## V5Mo3 in P4/mmm, +2.4% uniaxial strain along [001], other dimensions held
MS-B86bl results
density of states within about 0.2 eV of the Fermi energy: 1.122 states/eV per atom

## Mg2Cu3Si in R-3m
DFT-HSE06 results
density of states within about 0.2 eV of the Fermi energy: 0.209 states/eV per atom

## GaB4P4Sb in Imm2
optB88-vdW results
density of states within about 0.2 eV of the Fermi energy: 0.025 states/eV per atom

## BaLaPd2P2 in P-3m1, -3.6% biaxial strain in the (0001) plane, other dimensions held
DFT-r2SCAN results
density of states within about 0.2 eV of the Fermi energy: 0.246 states/eV per atom
energy difference ΔE with respect to the unstrained lattice: 50.16 meV per atom
average in-plane stress (σ_xx + σ_yy)/2 (tensile > 0): -10.52 GPa